Si-III
functional: PBE
remark: doubtful: it includes the strain energy of another functional's geometry
energy difference ΔE relative to the diamond-type (A4) structure: 158.3 meV/atom